{"compound": "rhombohedral Fe₃Ge₂", "space_group": "R3̄m", "observed": "Fe1.5Ge (alloy, Ni2In type, P63/mmc): saturation moment per atom = 0.84 μB", "method": "r2SCAN meta-GGA", "largest atomic moment [μB]": 2.46, "magnetisation [T]": 0.00, "size of the spin polarisation at Fermi level [%]": 0.00, "lead of parallel spins over the best other order [meV per magnetic atom]": -7}
{"compound": "NiAs-type TiSb", "space_group": "P63/mmc", "method": "r2SCAN meta-GGA", "remark": "the magnetic order is undecided", "largest atomic moment [μB]": 0.31, "magnetisation [T]": 0.00, "size of the spin polarisation at Fermi level [%]": 0.00, "lead of parallel spins over the best other order [meV per magnetic atom]": -2}
{"compound": "Mn2Ir", "space_group": "Cmcm", "method": "r2SCAN meta-GGA", "largest atomic moment [μB]": 3.68, "magnetisation [T]": 0.00, "size of the spin polarisation at Fermi level [%]": 0.00, "lead of parallel spins over the best other order [meV per magnetic atom]": -331}
{"compound": "monoclinic WOI₂Br", "space_group": "C2/m", "method": "HSE06 hybrid DFT", "remark": "the magnetic order is undecided", "largest atomic moment [μB]": 0.39, "magnetisation [T]": 0.00}
{"compound": "orthorhombic Mg₂CrGa₃", "space_group": "Amm2", "method": "r2SCAN meta-GGA", "largest atomic moment [μB]": 3.25, "magnetisation [T]": 0.00, "size of the spin polarisation at Fermi level [%]": 0.00, "lead of parallel spins over the best other order [meV per magnetic atom]": -297}
{"compound": "orthorhombic Ce₂Co₃Ga₅", "space_group": "Ibam", "method": "r2SCAN meta-GGA", "remark": "the magnetic order is undecided", "largest atomic moment [μB]": 1.37, "magnetisation [T]": 0.07, "size of the spin polarisation at Fermi level [%]": 19}
{"compound": "tetragonal Ca(O₂)₂", "space_group": "I4/mcm", "method": "r2SCAN+U+rVV10", "largest atomic moment [μB]": 0.28, "magnetisation [T]": 0.00, "lead of parallel spins over the best other order [meV per magnetic atom]": -17.7}
{"compound": "Heusler Ru₂CrSn", "method": "r2SCAN meta-GGA", "largest atomic moment [μB]": 2.56, "magnetisation [T]": 0.00, "size of the spin polarisation at Fermi level [%]": 0.00, "lead of parallel spins over the best other order [meV per magnetic atom]": -64}